First-principles data

- Ru2Al3 in I4/mmm, Ir dissolved, chemical potentials bounded by the elemental phases or spontaneous vacancy formation, competing compounds not considered: RPBE on r2SCAN geometries (remark: the same calculation in r2SCAN missed its lab check; this route is in doubt) Q (V_Al mechanism, equilibrium, Ru-rich, from the most stable site) 3.71 eV, equilibrium activation energy for diffusion by the Al vacancy mechanism, relative to its most stable site (Al-rich limit) 7.64 eV
- AuAl2 (purple plague) in Fm-3m, Ga dissolved, chemical potentials bounded by the elemental phases or spontaneous vacancy formation, competing compounds not considered: DFT (r2SCAN) (remark: this method missed its lab check) Q (V_Al mechanism, equilibrium, Au-rich, from the most stable site) 2.21 eV, equilibrium activation energy for diffusion by the Al vacancy mechanism, relative to its most stable site (Al-rich limit) 3.49 eV
- NbAl3 (niobium trialuminide) in I4/mmm, Rh dissolved, chemical potentials bounded by the elemental phases or spontaneous vacancy formation, competing compounds not considered: optB86b-vdW on r2SCAN geometries (remark: the same calculation in r2SCAN missed its lab check) Q (V_Al mechanism, equilibrium, Nb-rich, from the most stable site) 3.52 eV, equilibrium activation energy for diffusion by the Al vacancy mechanism, relative to its most stable site (Al-rich limit) 5.65 eV
- TiAl3 (titanium trialuminide) in I4/mmm, Sc dissolved, chemical potentials bounded by the elemental phases or spontaneous vacancy formation, competing compounds not considered: DFT (r2SCAN) (remark: this method missed its lab check; this route is in doubt) Q (V_Al mechanism, equilibrium, Ti-rich, from the most stable site) 3.10 eV, equilibrium activation energy for diffusion by the Al vacancy mechanism, relative to its most stable site (Al-rich limit) 5.60 eV
- RhAl (rhodium aluminide) in Pm-3m, Cr dissolved, chemical potentials bounded by the elemental phases or spontaneous vacancy formation, competing compounds not considered: DFT (r2SCAN) (remark: this method missed its lab check) Q (V_Al mechanism, equilibrium, Rh-rich, from the most stable site) 3.01 eV, equilibrium activation energy for diffusion by the Al vacancy mechanism, relative to its most stable site (Al-rich limit) 6.12 eV
- OsAl in Pm-3m, Mo dissolved, chemical potentials bounded by the elemental phases or spontaneous vacancy formation, competing compounds not considered: optB86b-vdW on r2SCAN geometries (remark: the same calculation in r2SCAN missed its lab check) Q (V_Al mechanism, equilibrium, Os-rich, from the most stable site) 6.90 eV, equilibrium activation energy for diffusion by the Al vacancy mechanism, relative to its most stable site (Al-rich limit) 8.05 eV